DFT results

According to r²SCAN with HSE06 band edges, Cl vacancy in SrHg2O2Cl2 (P21/c) (site 4e at 0.46 0.6 0.11, in equilibrium with the phases into which the crystal would decompose) has a defect formation energy of the +1 charge state for E_F at the valence band edge of -1.51 eV and a defect formation energy of the -1 charge state for E_F at the valence band edge of 4.12 eV.
At the r²SCAN+rVV10 with HSE06 band edges level, a Te vacancy (V_{Te}) in tetragonal AgHg2AlTe4 (I-42m, no. 121) (in the growth environment that most promotes this defect) shows a defect formation energy of the +2 charge state for E_F at the valence band edge of 1.02 eV and a defect formation energy of the 0 charge state for E_F at the valence band edge of 1.39 eV.